| formula | symmetry | system | method | index of refraction at λ = 589 nm (if hν is below the direct bandgap) | double refraction at 589 nm (if that is longer than the direct-gap wavelength) |
|---|---|---|---|---|---|
| lead hydroxide | Pna21 | gap: HSE06, wavelength: 589, thickness: 500 | r2SCAN+rVV10 with independent particles and HSE06's gap, at 589 nm | 2.04 | 0.025 |
| AlSeCl | Pnnm | gap: G0W0, wavelength: 589, thickness: 500 | r2SCAN+rVV10 with independent particles and G0W0's gap, at 589 nm | 1.96 | 0.089 |
| PtBr4 | I41/a | gap: HSE06, wavelength: 589, thickness: 500 | r2SCAN+rVV10 with independent particles and HSE06's gap, at 589 nm | 3.52 | 0.193 |
| yttrium niobate | P2/c | gap: HSE06, wavelength: 589, thickness: 500 | r2SCAN with independent particles and HSE06's gap, at 589 nm | 2.15 | 0.137 |
| HgSrO2 | C2/c | gap: HSE06, wavelength: 589, thickness: 500 | r2SCAN with independent particles and HSE06's gap, at 589 nm | 1.99 | 0.268 |
| NbAg3Se4 | P-43m | gap: HSE06, wavelength: 589, thickness: 500 | r2SCAN+rVV10 with independent particles and HSE06's gap, at 589 nm | 2.77 | 0.000 |
| LuAP perovskite | - | gap: G0W0, wavelength: 589, thickness: 500 | r2SCAN with independent particles and G0W0's gap, at 589 nm | 1.89 | 0.029 |
| KRbO | P4/nmm | gap: HSE06, wavelength: 589, thickness: 500 | r2SCAN with independent particles and HSE06's gap, at 589 nm | 1.80 | 0.040 |
| AuKCs2F6 | P4/mmm | gap: HSE06, wavelength: 589, thickness: 500 | r2SCAN+rVV10 with independent particles and HSE06's gap, at 589 nm | 1.58 | 0.101 |
| Li2ZnB2O5 | Cmc21 | gap: HSE06, wavelength: 589, thickness: 500 | r2SCAN with independent particles and HSE06's gap, at 589 nm | 1.66 | 0.070 |
| LiH2PO4·H2O | P1 | gap: HSE06, wavelength: 589, thickness: 500 | r2SCAN+D4 with independent particles and HSE06's gap, at 589 nm | 1.52 | 0.062 |
| CsPbBiF6 | P-1 | gap: HSE06, wavelength: 589, thickness: 500 | r2SCAN with independent particles and HSE06's gap, at 589 nm | 1.71 | 0.010 |
| Cr2KF6 | P-1 | gap: HSE06, wavelength: 589, thickness: 500 | r2SCAN+U with independent particles and HSE06's gap, at 589 nm | 1.51 | 0.044 |
| CoKO2 | I-42d | gap: HSE06, wavelength: 589, thickness: 500 | r2SCAN+U with independent particles and HSE06's gap, at 589 nm | 2.12 | 0.073 |
| Cs2LiBiF6 | Fm-3m | gap: HSE06, wavelength: 589, thickness: 500 | r2SCAN with independent particles and HSE06's gap, at 589 nm | 1.65 | 0.000 |
| lithium titanium silicate | P4/nmm | gap: HSE06, wavelength: 589, thickness: 500 | r2SCAN with independent particles and HSE06's gap, at 589 nm | 1.83 | 0.090 |
| EuB2O3F2 | P31m | gap: HSE06, wavelength: 589, thickness: 500 | r2SCAN with independent particles and HSE06's gap, at 589 nm | 1.67 | 0.008 |
| vacancy-ordered double perovskite rubidium hexabromoplatinate | Fm-3m | gap: HSE06, wavelength: 589, thickness: 500 | r2SCAN+rVV10 with independent particles and HSE06's gap, at 589 nm | 2.29 | 0.000 |
| CdTiO3 | R3c | gap: HSE06, wavelength: 589, thickness: 500 | r2SCAN with independent particles and HSE06's gap, at 589 nm | 2.36 | 0.129 |
| calcium scandate | Cmcm | gap: HSE06, wavelength: 589, thickness: 500 | r2SCAN with independent particles and HSE06's gap, at 589 nm | 2.01 | 0.043 |
| Li3KS2 | P4/nmm | gap: HSE06, wavelength: 589, thickness: 500 | r2SCAN+rVV10 with independent particles and HSE06's gap, at 589 nm | 1.97 | 0.016 |
| GePO2F5 | C2 | gap: HSE06, wavelength: 589, thickness: 500 | r2SCAN with independent particles and HSE06's gap, at 589 nm | 1.42 | 0.037 |
| WLuN3 | R3c | gap: HSE06, wavelength: 589, thickness: 500 | r2SCAN+rVV10 with independent particles and HSE06's gap, at 589 nm | 3.59 | 0.570 |
| ThLa2BaO6 | P-3m1 | gap: HSE06, wavelength: 589, thickness: 500 | r2SCAN with independent particles and HSE06's gap, at 589 nm | 2.05 | 0.007 |
| chromium arsenate | I41md | gap: HSE06, wavelength: 589, thickness: 500 | r2SCAN with independent particles and HSE06's gap, at 589 nm | 2.19 | 0.177 |
| Zn2HgCl6 | C2/m | gap: HSE06, wavelength: 589, thickness: 500 | r2SCAN+rVV10 with independent particles and HSE06's gap, at 589 nm | 1.93 | 0.123 |
| silicon | P6122 | gap: HSE06, wavelength: 589, thickness: 500 | r2SCAN with independent particles and HSE06's gap, at 589 nm | 3.54 | 0.031 |
| AlLuSe3 | Pnma | gap: HSE06, wavelength: 589, thickness: 500 | r2SCAN+rVV10 with independent particles and HSE06's gap, at 589 nm | 2.48 | 0.094 |
| Tl3RbBr2Cl2 | R-3m | gap: HSE06, wavelength: 589, thickness: 500 | r2SCAN+rVV10 with independent particles and HSE06's gap, at 589 nm | 2.25 | 0.056 |
| NaGeCl3 | R-3 | gap: G0W0, wavelength: 589, thickness: 500 | r2SCAN+rVV10 with independent particles and G0W0's gap, at 589 nm | 1.79 | 0.039 |
| Cs2LaIO6 | Fm-3m | gap: HSE06, wavelength: 589, thickness: 500 | r2SCAN+rVV10 with independent particles and HSE06's gap, at 589 nm | 1.97 | 0.000 |
| LuLiGe2O6 | P-31c | gap: HSE06, wavelength: 589, thickness: 500 | r2SCAN with independent particles and HSE06's gap, at 589 nm | 1.90 | 0.025 |